HSE06+D3(BJ) predicts that a 2D slab of AgC₄N₃ (No. 46) (1 layer) has a theoretical band-gap energy of 4.71 eV.